Calculated properties

## MgAu2Al [P4/mmm]
r2SCAN meta-GGA results
magnitude of the Al quadrupole coupling constant: 3.18 MHz
highest nuclear quadrupole resonance frequency of aluminum: 0.953 MHz

## TlAc2PaS6 [R3]
r2SCAN+rVV10 results
mh (∥ ab): 1.3 m0
mh* along c: 5.7 m0